Q: What does HSE06 give for the (11-20) Al6Cu2CoRu surface (P3m1) (8.2 Å thick layer) (remark: doubtful: it includes the strain energy of another functional's geometry)?
A: The surface energy is 1.67 J/m².

Q: What does MS-B86bl give for the (11-20) Al2InPSb2 surface (P3m1) (8.5 Å thick layer) (remark: doubtful: it includes the strain energy of another functional's geometry)?
A: The surface energy is 0.37 J/m².

Q: What does HSE06 give for the (001) ZnTlCl3 surface (C2/m) (4.9 Å thick layer)?
A: The surface energy is 0.03 J/m².

Q: What does HSE06 give for the (010) surface of Ba2CaIn2Sb4 (C2/m) (7.7 Å film) (remark: doubtful: it includes the strain energy of another functional's geometry)?
A: The surface energy is 0.54 J/m².

Task: estimate the PBEsol result for the (110) RhLaP surface (I4_1md) (5.8 Å thick layer).
Answer: surface energy 1.26 J/m²

Q: What does BEEF-vdW give for the (110) BiZnCu surface (F-43m) (8.7 Å thick layer) (remark: doubtful: it includes the strain energy of another functional's geometry)?
A: The surface energy is 0.36 J/m².

Q: What does r2SCAN give for the (110) CuTi3 surface (P4/mmm) (8.1 Å thick layer)?
A: The surface energy is 1.97 J/m².

Task: estimate the PBEsol result for the (100) AlGa2MgCa surface (I-4m2) (10.6 Å thick layer).
Answer: surface energy 1.04 J/m²

Task: estimate the PET-OMat-S (machine-learned potential) result for the (0001) Ag3Sc2Mg2 surface (R-3m) (14.2 Å thick layer).
Answer: surface energy 0.68 J/m²

Q: What does PET-OMAD-S (machine-learned potential) give for the (100) ZnPtZr4 surface (C2/m) (21.7 Å thick layer)?
A: The surface energy is 2.03 J/m².

Q: What does HSE06 give for the (100) baddeleyite-type hafnium oxide surface (5.0 Å thick layer)?
A: The surface energy is 1.67 J/m².

Q: What does r2SCAN+D3(BJ)-ATM+SOC give for the (110) IrRuTaMg surface (F-43m) (11.0 Å thick layer) (remark: doubtful: it includes the strain energy of another functional's geometry)?
A: The surface energy is 2.91 J/m².

Q: What does LDA give for the (100) KGeNO surface (Pca2_1) (14.4 Å thick layer) (remark: doubtful: it includes the strain energy of another functional's geometry)?
A: The surface energy is 1.01 J/m².

Q: What does LDA give for the (010) surface of MgZn4O5 (Immm) (6.4 Å film) (remark: doubtful: the cell isn't fully relaxed)?
A: The surface energy is 0.98 J/m².

Q: What does HSE06 give for the (11-20) AlZr2N surface (R-3m) (6.4 Å thick layer) (remark: doubtful: it includes the strain energy of another functional's geometry)?
A: The surface energy is 1.94 J/m².

Task: estimate the PET-OMat-S (machine-learned potential) result for the (100) Ag5SrSe4 surface (Immm) (8.4 Å thick layer).
Answer: surface energy 0.33 J/m²

Q: What does r2SCAN give for the (11-20) RhSrF6 surface (R-3m) (7.2 Å thick layer)?
A: The surface energy is 0.16 J/m².

Q: What does PBEsol give for the (10-10) BiInO2 surface (R-3m) (8.7 Å thick layer)?
A: The surface energy is 0.84 J/m².

Q: What does r2SCAN give for the (100) Al2Pt5Mg surface (I4/mmm) (8.0 Å thick layer)?
A: The surface energy is 1.77 J/m².

Q: What does PBEsol give for the (010) Ni3Y2B6 surface (Cmmm) (4.3 Å thick layer)?
A: The surface energy is 3.04 J/m².

Task: estimate the mBEEF result for the (11-20) Ga2In3PSb4 surface (R3m) (8.8 Å thick layer) (remark: doubtful: it includes the strain energy of another functional's geometry).
Answer: surface energy 0.34 J/m²

Task: estimate the HSE06 result for the (10-11) In2Mg7 surface (P-31m) (8.1 Å thick layer) (remark: doubtful: it includes the strain energy of another functional's geometry).
Answer: surface energy 0.68 J/m²

Q: What does r2SCAN+SOC give for the (100) surface of SrMgAu5 (I-4m2) (7.1 Å film) (remark: doubtful: it includes the strain energy of another functional's geometry)?
A: The surface energy is 0.98 J/m².

Task: estimate the HISS result for the (010) Cu5Ag surface (Amm2) (3.9 Å thick layer) (remark: doubtful: it includes the strain energy of another functional's geometry).
Answer: surface energy 1.28 J/m²